Calculated properties

gas-phase dissociative ionization e⁻ + ZnMe(iPr) → ZnMe⁺ + iPr + 2 e⁻
functional: CCSD(T)//ωB97X-D3(BJ)
remark: not checked against measurements
thermochemical threshold energy at 0 K: 10.08 eV